Computed values

- a-Si$_{3}$N$_{4}$ with 4.3 NH$_{2}$/nm² and 4.3 NH/nm², reaction N-H* + Ru(EtCp)2 → N-Ru(EtCp)* + EtCpH (Ru(EtCp)2 = bis(ethylcyclopentadienyl)ruthenium) at a full inhibitor layer of butanal (bound by butanal → C4H8O*; 0.9 per nm²), lateral cell area 1.16 nm², under 10 Pa of gas: transition-state theory on ωB97M-V//r²SCAN+rVV10 (remark: not checked against measurements; its edge-sharing tetrahedra may be unusually reactive; one patch of a glass that a learned potential made; the slab has a lower form; with estimated vibrations) common logarithm of the net per-site reaction rate in s⁻¹ at 150 °C, competition from other reactions ignored -22.7, common logarithm of the net per-site reaction rate in s⁻¹ at 250 °C, competition from other reactions ignored -18.6, common logarithm of the net per-site reaction rate in s⁻¹ at 350 °C, competition from other reactions ignored -15.8
- O vacancy at the 180° domain wall on (010) in polar orthorhombic (Pca2₁) ZrO$_{2}$, opposite tetragonal-mode signs in the two domains, no polar-layer offset (locally Pbca), q = +2, defect at nonpolar parent coordinates (0.25, 0.25, 0.25), 4-coordinate O site, 54 Å² of DW per defect, DW motion with O crossing the cation plane: HSE06 on r²SCAN+rVV10 geometries (remark: not checked against measurements) energy barrier for moving the defect-free domain wall over the same wall area 0.768 eV
- the gas-phase reaction TaCl4(OSiMe3) → TaCl4 + OSiMe3: a collision-limit estimate on CCSD(T)//PBE0-D3(BJ) (remark: not checked against measurements) log10(k∞,max/s⁻¹) at 200 °C -33.4, log10(k∞,max/s⁻¹) at 300 °C -24.1, log10(k∞,max/s⁻¹) at 400 °C -17.6
- MeOH adsorbed on hydroxylated anatase TiO2(001), with 4.7 terminal OH per nm², molecularly adsorbed at 0.78 per nm²: r²SCAN+rVV10 (remark: the real surface's reconstruction is left out) surface distortion energy 0.17 eV, ΔE$_{def}$ of the adsorbate 0.02 eV, interaction energy between the distorted adsorbate and distorted surface -1.04 eV, ΔE$_{c}$,nl on adsorption (nonlocal dispersion term) -0.14 eV, ZPE change on adsorption 0.07 eV, highest harmonic ν̃ of the adsorbate 3377 cm⁻¹
- otherwise H-covered Si(001)-2×1, band of the symmetric Si-H stretch of SiH2 bonded to Cl and Si (one mode per cell) at the reacting site after the step SiH2Cl2(g) → SiH2Cl* + Cl* (at the two atoms of one dimer (bare Si and bare Si)), 2.4 nm² cell: DFT-PBEsol (remark: not checked against measurements; the product may have lower forms; rough, from few k-points) I$_{IR}$ per cell (in-plane, x + y) 110 km/mol
- Mo single atom + V_S(top) + V_S(bottom), same column, in free-standing 1H-WS$_{2}$ monolayer: HSE06+rVV10 on r²SCAN+rVV10 geometries (remark: not checked against measurements; assumes that the spin changes freely) penetration barrier through the sheet from the landing site 3.44 eV
- indium zinc oxide (amorphous, 1 In per 5 Zn), metal with a share of the trapped electrons at interstitial H (charge -1; with two electrons trapped on metals): HSE06 on r²SCAN geometries (remark: such values missed their lab check; a learned potential made the glass; most sites may ionize in a larger cell; some sites include a lasting rearrangement of the glass; most sites are probably less stable than at charge +1) magnitude of the ⁶⁷Zn quadrupole coupling constant C_Q, averaged over 10 sites where the metal is Zn 18.6 MHz, minimum absolute nuclear quadrupole coupling constant C_Q of zinc-67 among 10 sites where that atom is zinc 7.8 MHz, max abs(C_Q) of ⁶⁷Zn over 10 sites where the atom is Zn 33.7 MHz, 1σ scatter of absolute ⁶⁷Zn C_Q values over 10 sites occupied by Zn 8.6 MHz
- transformation of H$_{2}$O$_{2}$ plus Si(OH)$_{3}$(AsH$_{2}$) into H$_{2}$O plus Si(OH)$_{3}$(OAsH$_{2}$) under aqueous conditions, solutes in molecular (undissociated) form, 1 M in pure water, implicit solvation only: LC-ωPBE-D3(BJ)/SMD//B3LYP-D4 (remark: checked against only a few measurements) Gibbs free energy of reaction at 25 °C -389.8 kJ/mol
- HCOO adsorbed on Mo(110) precovered with 6.2 O per nm², 1.12 nm² cell: RPBE//rev-vdW-DF2 (remark: the same calculation in rev-vdW-DF2 missed its lab check on clean surfaces) formation energy w.r.t. H$_{2}$O(g) + CH$_{4}$(g) + H$_{2}$(g) 1.25 eV, change in adsorbate binding energy from the clean surface (positive = weakened, negative = strengthened) 0.27 eV
- reaction MoBr$_{4}$(g) → MoBr$_{3}$(g) + Br(g): ωB97M-V//ωB97X-D3(BJ) (remark: not checked against measurements) 0 K bond dissociation energy 2.65 eV
- α-quartz SiO$_{2}$, defect pair of S incorporated on the O sublattice and an O vacancy (SO–VO), spin magnetic moments of 1 and 0 μB in charge states -1 and -2, respectively, metastable in charge state -1: DFT-HSE06 (remark: the same atoms are lower as another defect; it has rearranged away from the named sites; such values missed their lab check) relaxation energy in charge state -1, from the equilibrium geometry of charge state -2 2.95 eV, relaxation energy in charge state -2, from the equilibrium geometry of charge state -1 2.22 eV
- layer of F adatoms on C54-TiSi$_{2}$(131) with Si/Ti termination (lattice constants a < b < c), 1.11 nm² of surface per periodic cell: rev-vdW-DF2 (remark: the surface itself rearranges; lies above a mixture of thinner and denser layers in rev-vdW-DF2) work function at a coverage of 14.5 per nm² 6.06 eV, mean Bader partial charge summed over each adsorbate, at 14.5 adsorbates per square nanometer -0.81 e
- the gas-phase oxidative addition Ir(EtCp) + CH4 → IrH(EtCp)(CH3): PW6B95-D3(BJ)//ωB97X-D3(BJ) (remark: the same calculation in ωB97M-V missed its lab check on transition metals' reaction enthalpies; strong spin-orbit coupling is left out) enthalpy of reaction at 298 K -209.4 kJ/mol
- thermal ALD of Ir on Ir(111) from IrF6, then CH3CH(CH3)OH, doses: 10 Pa for 2 s then 100 Pa for 10 s, with 5 s purges: a mean-field microkinetic model on rev-vdW-DF2 (worse than guessing on published processes) (remark: this model missed its lab check; no growth of Ir, with solid IrF3 favoured; that may be false, as this functional puts deposition too far uphill) net per-cycle Ir growth at 400 °C 0.00 atoms/nm²
- hexagonal GaN, vanadium incorporated on the Ga sublattice: DFT-r2SCAN unpaired electron number in the q = +2 state 0.0, unpaired electron number in the q = +1 state 1, unpaired electron number in the q = 0 state 2, local magnetic moment on the V atom in charge state +1, within its PAW sphere 0.96 μ_B, local magnetic moment on the V atom in charge state 0, within its PAW sphere 1.80 μ_B
- the gas-phase reaction GeMe(NMe2)3 → GeMe(NMe2)2 + NMe2: CCSD(T)//PBE0-D3(BJ) (remark: not checked against measurements) bond dissociation energy at 298 K (as an enthalpy) 320.0 kJ/mol